Formula  Symmetry  Case  Theory  Enthalpy of formation [eV atom⁻¹]
ZrWC2  P63/mmc  -  r²SCAN  -0.51
As2 Pa1 Zr1  No. 166  -  r²SCAN  -1.26
Tl2PbTe2  Cm  -  r2SCAN+rVV10  -0.37
B5 C1 Sc2 Ti2  No. 164  -  GGA-PBEsol  -0.92
CaPtF6  R-3  -  r2SCAN+rVV10  -2.60
Au1 Hg1 Na1 O2  No. 9  -  r²SCAN  -0.63
CeRh2In  Fm-3m  -  GGA-PBE  -0.61
O8 Tl1 V3  No. 11  -  r²SCAN  -2.34
Co6 Fe11 Th2  No. 166  -  r²SCAN  -0.06
Cu2 O4 Zn1  No. 88  -  r²SCAN  -0.86
C2H4OBr2  No. 2  spin polarisation off  r2SCAN+D4  -0.26
Hf1 P1 Sc8  No. 194  -  r²SCAN  -0.26